First-principles data

| Crystal | Symmetry | Case | Theory | Remark | Surface energy per unit area [J m-2] | measured |
|---|---|---|---|---|---|---|
| Ru2HfSi2(100) surface | I4/mmm | 8.1 Å thin film | DFT-r2SCAN | - | 2.53 | - |
| Ni6Pd2Fe(010) surface | C2/m | 5.3 Å thin film | HSE03 | doubtful: it includes the strain energy of another functional's geometry | 1.60 | - |
| Ga2CuAu4(110) surface | Pbam | 10.9 Å thin film | DFT-HSE06 | doubtful: it includes the strain energy of another functional's geometry | 0.81 | - |
| AlAuTi(11-20) surface | P-6m2 | 8.7 Å thin film | DFT-r2SCAN | - | 1.80 | - |
| GeSiCSn | Pmm2 | (100) surface, 9.0 Å film | DFT-PBEsol | - | 0.90 | - |
| MoTiHf2N2(010) surface | Amm2 | 11.2 Å thin film | optB88-vdW | doubtful: it includes the strain energy of another functional's geometry | 2.70 | - |
| CuTiHf(110) surface | P4/nmm | 10.8 Å thin film | DFT-PBEsol | - | 2.13 | - |
| half-Heusler RhThSb(110) surface | - | 11.7 Å thin film | DFT-PBEsol | - | 1.28 | - |
| Pb2SeO4F2 | C2/c | (110) surface, 8.7 Å film | TM | doubtful: it includes the strain energy of another functional's geometry | 0.34 | - |
| TaZr4C4(100) surface | I4/m | 10.9 Å thin film | HISS | doubtful: it includes the strain energy of another functional's geometry | 2.52 | - |
| NbW2Ge2Si4 | I4mm | (110) surface, 4.6 Å film | r²SCAN+SOC | doubtful: it includes the strain energy of another functional's geometry | 1.99 | - |
| CoYGe2(100) surface | Cmcm | 8.2 Å thin film | PET-OMat-S (machine-learned potential) | - | 1.14 | - |
| SrPdAuAs2 | P4/nmm | (100) surface, 8.9 Å film | PET-MAD-S 1.6 (machine-learned potential) | - | 0.67 | - |
| TaHfN2(10-10) surface | P-3m1 | 7.7 Å thin film | HSE12s | doubtful: it includes the strain energy of another functional's geometry | 1.80 | - |
| Ag2Pd5La(100) surface | I4/mmm | 10.4 Å thin film | r²SCAN+rVV10+SOC | doubtful: it includes the strain energy of another functional's geometry | 1.60 | - |
| ZnGeN2 | I-42d | (110) surface, 4.8 Å film | DFT-r2SCAN | - | 1.97 | - |
| PdCo2(10-10) surface | P-62m | 3.9 Å thin film | MEAM (force field) | - | 2.14 | - |
| ScWO4 | Cmmm | (010) surface, 3.5 Å film | DFT-PBEsol | - | 0.94 | - |
| SrBaO2(11-20) surface | P-6m2 | 3.6 Å thin film | DFT-PBEsol | - | 0.46 | - |
| CoRh8(001) surface | I4/mmm | 5.6 Å thin film | DFT-HSE06 | not the ground state; doubtful: it includes the strain energy of another functional's geometry | 2.36 | - |
| Be2CaN2(100) surface | I4/mcm | 8.3 Å thin film | DFT-PBEsol | - | 2.55 | - |
| alpha-elemental tantalum(311) surface | - | 4.5 Å thin film | DFT (LDA) | doubtful: it includes the strain energy of another functional's geometry | 2.98 | Ta (Im-3m): mean surface energy = 2.5 J/m² (solid at melting point) |
| CoPt4Ni | P4/mmm | (110) surface, 3.8 Å film | DFT-HSE06 | doubtful: it includes the strain energy of another functional's geometry | 2.16 | - |
| Al2Pd8Sb(100) surface | C2/m | 6.6 Å thin film | r²SCAN+SOC | doubtful: it includes the strain energy of another functional's geometry | 1.74 | - |
| CsYSnCl6 | P312 | (11-20) surface, 7.2 Å film | DFT-r2SCAN | doubtful: it includes the strain energy of another functional's geometry | 0.13 | - |
| CaLaZnIn | F-43m | (110) surface, 10.7 Å film | DFT-HSE06 | doubtful: it includes the strain energy of another functional's geometry | 0.79 | - |
| Ag3RbTe2(110) surface | C2/m | 4.3 Å thin film | TM | doubtful: it includes the strain energy of another functional's geometry | 0.49 | - |
| BaHfSe3 | Cmcm | (001) surface, 10.4 Å film | BEEF-vdW | doubtful: it includes the strain energy of another functional's geometry | 0.37 | - |
| CuPd2Pt(001) surface | Cmcm | 3.8 Å thin film | PET-OMAD-S (machine-learned potential) | - | 1.84 | - |
| Hf3ScC2S2(11-20) surface | P3m1 | 5.0 Å thin film | MACE-MPA-0 (machine-learned potential) | - | 1.98 | - |
| PbAg2Br4(010) surface | C2/m | 11.2 Å thin film | vdW-DF2 | doubtful: it includes the strain energy of another functional's geometry | 0.25 | - |
| Hf4FeGa | P4/mcc | (101) surface, 8.3 Å film | DFT-r2SCAN | - | 2.04 | - |